First-principles data

Calculations on a (101) slab of Ag₂ZrF₆ (P4₂/mnm, tetragonal) (AgF termination above F) with r²SCAN yield a surface energy γ of 0.24 J/m^2.

Calculations on a Te-on-Al antisite defect in CaAl₂Te₄ (P4/nbm, tetragonal) (Wyckoff 2d, x = 0.75, y = 0.25, z = 0.5, most favourable chemical potentials for this defect) with r2SCAN+rVV10 with HSE06 band edges yield a defect formation energy of the +3 charge state for EF at the valence band edge of 1.51 eV, a defect formation energy of the +1 charge state for EF at the valence band edge of 0.78 eV, a defect formation energy of the 0 charge state for EF at the valence band edge of 1.77 eV, a defect formation energy of the -1 charge state for EF at the valence band edge of 3.16 eV, a defect formation energy of the -2 charge state for EF at the valence band edge of 5.25 eV and a defect formation energy of the -3 charge state for EF at the valence band edge of 6.94 eV.

With r²SCAN, we obtain for a pair made of a substitutional Mg atom and the C self-interstitial in diamond (carbon) (remark: Mg_C–C_i(+1) has rearranged away from the named sites) a binding energy Eb (Mg_{C}⁺ + Cᵢ⁰ -> (Mg_{C}-Cᵢ)⁺, energy released on pairing) of 6.34 eV.

With r2SCAN+rVV10, we obtain for a (130) slab of C₁₀H₈N₆Se₂Zn (Cmce, orthorhombic) (H termination above HSe, C₂H (out of C₄H₂N), N, C, C₂HN (out of C₄H₂N), H, N, Zn, N and HSe) a filled surface-state level above Ev of 0.58 eV and a mean of the two principal surface stresses (tension positive) of 0.1 N/m.

Calculations on a (101) slab of Ag₂InAlTe₄ (I4̄, tetragonal) (Ag termination above Te, from the bulk band edges) with HSE06 yield an ionization potential of 5.49 eV.

Calculations on a (112̄0) slab of Mg₂InTaO₆ (R3, rhombohedral) (O termination above 2 O, from the bulk band edges) with HSE06 yield an ionization potential of 7.98 eV.

With DD-RSH-CAM, we obtain for a S-on-Hg antisite defect in HgCd₂S₃ (Cmc2₁, orthorhombic) a (2-/-) double acceptor level above the valence band of 1.95 eV and a (2-/-) double acceptor level below the conduction band of 0.11 eV.

Calculations on a (101) slab of CoSF (P2/m, monoclinic) (F termination above S) with r²SCAN yield an E_CBM − ESS (lowest unoccupied surface state) of 0.55 eV and a mean of the two principal surface stresses (tension positive) of 1.0 N/m.

With r2SCAN+rVV10 with HSE06 band edges, we obtain for Sb-site Sn in stibnite (antimony sulfide) (4c (0.35, 0.25, 0.97)) (remark: further charges may be stable) a zero-phonon transition energy for electron capture by the q = 0 defect of 1.27 eV, a reorganization energy for electron capture by the q = 0 defect of 0.45 eV, an average vibrational quantum for electron capture by a centre of charge 0 of 24 meV, a lower bound on the Huang–Rhys factor S for electron capture in charge state 0 of 18.7, a configuration-coordinate crossing-point barrier for electron capture by the 0 charge state of 0.36 eV and an Eem (radiative e⁻ capture, initial charge 0) of 0.81 eV.

Calculations on the (010) surface of Ti3GaC (Cmcm) (ending in half a plane of Ga over 2 Ti) with r²SCAN yield an outward relaxation of surface Ga atoms relative to the slab center of -0.14 Å.

Calculations on a S monovacancy in Cu₂HgSiSe₂S₂ (Fmm2, orthorhombic) (optimal growth conditions for forming the defect) with r2SCAN with HSE06 band edges yield a formation energy ΔEf with the Fermi level at the center of the bandgap of 1.08 eV.

With r2SCAN+rVV10 with HSE06 band edges, we obtain for S-site N in SrSbS₂F (P1̄, triclinic) (site multiplicity 2, Wyckoff letter i, coordinates 0.16, 0.38, 0.38) a ZPL (h⁺ capture at q = -1) of 1.16 eV, a relaxation energy E_rel (hole capture, initial charge -1) of 0.46 eV, an average phonon energy for hole capture in charge state -1 of 27 meV, a Huang–Rhys factor S (lower bound, hole capture, q = -1) of 17.2, a ΔEb (classical, nonradiative hole capture, q = -1) of 0.27 eV and a peak photon energy emitted if hole capture by the -1 charge state is radiative of 0.70 eV.

With r²SCAN, we obtain for a dilute Sr solute in Co7NiSi16 (Fm-3m) (remark: it replaces Si; with a chemical potential of -0.25 eV for the replaced atom) a solution energy relative to the elemental solute of 4.56 eV.

Calculations on Zr-site Mo in polar orthorhombic zirconium dioxide with r2SCAN with HSE06 band edges yield a (2-/-) double acceptor level above the valence band of 4.94 eV, a (2-/-) double acceptor level below the conduction band of 0.55 eV, a (3-/2-) triple acceptor level above the valence band of 5.03 eV, a (3-/2-) triple acceptor level below the conduction band of 0.47 eV, a (4-/3-) transition level above the valence band of 5.21 eV and a (4-/3-) transition level below the conduction band of 0.29 eV.

With r²SCAN, we obtain for a (101̄) slab of barium pernitride (C2/c, monoclinic) (BaN₂ termination above BaN₂) a mean of the two principal surface stresses (tension positive) of 0.8 N/m.

With r2SCAN+rVV10, we obtain for ordered TiSe₁.₅S₀.₅ (Pm, monoclinic) an area-normalized exfoliation energy of 21.2 meV/Å^2, an energy of exfoliation of 75 meV/atom, a monolayer density of states at the Fermi level of 0.14 per eV per atom, an energy overlap between the valence and conduction bands of a single layer of 0.22 eV and a work function difference ΔΦ between the two faces of the monolayer of 0.01 eV.